Calculated properties

Formula; Space group; experiment; Theory; Result
MgIn10Se10S6; No. 166; -; r²SCAN+rVV10; "density 5.31 g/cm³; energy above competing phases 32 meV/atom; cohesive energy 3.47 eV/atom"
Cs2AgPaTe4; Fddd; -; DFT (r2SCAN); "density 4.92 g/cm³; energy above competing phases 150 meV/atom; cohesive energy 3.36 eV/atom"
ScVC2; P63/mmc; -; DFT (r2SCAN); "density 4.70 g/cm³; cohesive energy 6.63 eV/atom; states at Fermi level 0.325 per eV per atom"
BaPrAlO4; No. 19; -; DFT (r2SCAN); "density 5.97 g/cm³; energy above competing phases -13 meV/atom"
LiBiSe2; Fd-3m; -; r²SCAN+rVV10; "density 6.48 g/cm³; energy above competing phases -22 meV/atom; cohesive energy 3.21 eV/atom"
Sc2Zr3Pb2B8; No. 187; -; DFT-PBEsol; "density 7.35 g/cm³; energy above competing phases 47 meV/atom; states at Fermi level 0.24 per eV per atom"
TaNb11Si11B; No. 1; -; DFT (r2SCAN); "density 7.02 g/cm³; energy above competing phases 76 meV/atom; cohesive energy 6.26 eV/atom; states at Fermi level 0.47 per eV per atom"
Pt13Ag13B; No. 146; -; DFT (r2SCAN); "density 15.30 g/cm³; energy above competing phases 41 meV/atom; cohesive energy 4.40 eV/atom; states at Fermi level 0.41 per eV per atom"
Cs2TaVN4; I-4; -; r²SCAN+rVV10; "density 5.89 g/cm³; energy above competing phases 12 meV/atom; cohesive energy 5.32 eV/atom"
ZnSc5GaAl4O16; No. 10; -; DFT (r2SCAN); "density 4.21 g/cm³; energy above competing phases 34 meV/atom; cohesive energy 6.43 eV/atom"
zincblende tin telluride; -; SnTe (Fm-3m): density = 6.478 g/cm³, cohesive energy = 568 kJ/mol (heats of formation); r²SCAN+rVV10; "density 4.53 g/cm³; cohesive energy 2.89 eV/atom; states at Fermi level 0.112 per eV per atom"
MgBe19S20; No. 9; -; DFT (r2SCAN); "density 2.23 g/cm³; cohesive energy 4.48 eV/atom"
Ba3Al12S20; No. 31; -; DFT (r2SCAN); "density 2.82 g/cm³; energy above competing phases 32 meV/atom; cohesive energy 4.58 eV/atom"
Li3CoN2; No. 72; -; DFT (r2SCAN); "density 3.34 g/cm³; energy above competing phases -15 meV/atom; cohesive energy 3.57 eV/atom"
Tl2CdO2; P63mc; -; DFT (r2SCAN); "density 9.60 g/cm³; energy above competing phases 9 meV/atom; cohesive energy 3.08 eV/atom"
Rb3Ba70(BO3)24P23; No. 164; -; DFT (r2SCAN); "density 4.57 g/cm³; cohesive energy 5.46 eV/atom"
Na2C12(BH4); No. 156; -; r²SCAN+rVV10; "density 1.97 g/cm³; energy above competing phases 13 meV/atom; cohesive energy 5.93 eV/atom; states at Fermi level 0.11 per eV per atom"
LiLaTiO4; P4/nmm; -; DFT (r2SCAN); "density 4.98 g/cm³; energy above competing phases 23 meV/atom; cohesive energy 6.39 eV/atom"
Ba5Hf4NbN10; P4/n; -; DFT (r2SCAN); "density 7.66 g/cm³; energy above competing phases 26 meV/atom; cohesive energy 5.99 eV/atom; states at Fermi level 0.18 per eV per atom"
ZnAl2SiN4; No. 31; -; r²SCAN+rVV10; "density 4.10 g/cm³; energy above competing phases -5 meV/atom; cohesive energy 5.50 eV/atom"
Ni2Rh3Hg2Zn3Al; No. 107; -; DFT (r2SCAN); "density 11.18 g/cm³; energy above competing phases 80 meV/atom; cohesive energy 3.51 eV/atom; states at Fermi level 0.41 per eV per atom"
TeO2F2; No. 14; -; r²SCAN+D4; density 5.24 g/cm³
FeNi2Pd3; No. 65; -; DFT (r2SCAN); "density 10.37 g/cm³; energy above competing phases 58 meV/atom; cohesive energy 4.43 eV/atom; states at Fermi level 0.72 per eV per atom"
indium monofluoride; No. 63; -; optB86b-vdW; "density 5.22 g/cm³; energy above competing phases 54 meV/atom"
IrPTe; No. 198; -; r²SCAN+rVV10; "density 10.54 g/cm³; cohesive energy 5.14 eV/atom"
Ag2(AsF6)F; No. 227; -; r²SCAN+rVV10; "density 5.24 g/cm³; energy above competing phases 17 meV/atom; cohesive energy 3.46 eV/atom"
CsLa2AgSe4; No. 63; -; r²SCAN+rVV10; "density 5.57 g/cm³; energy above competing phases -4 meV/atom; cohesive energy 4.73 eV/atom"
Ca6CoVN6; R3; -; DFT (r2SCAN); "density 3.32 g/cm³; energy above competing phases 96 meV/atom; cohesive energy 4.68 eV/atom"
LaYS4; No. 4; -; rev-vdW-DF2; "density 4.63 g/cm³; energy above competing phases 8 meV/atom"
In3Te2; P-3m1; -; r²SCAN+rVV10; "density 6.55 g/cm³; energy above competing phases 48 meV/atom; cohesive energy 2.89 eV/atom; states at Fermi level 0.30 per eV per atom"
TaCo2Ru; No. 123; -; DFT (r2SCAN); "density 12.68 g/cm³; energy above competing phases 61 meV/atom; cohesive energy 6.08 eV/atom; states at Fermi level 0.55 per eV per atom"
RbY3Hf2O9; No. 11; -; r²SCAN+rVV10; "density 6.74 g/cm³; energy above competing phases 41 meV/atom; cohesive energy 7.18 eV/atom"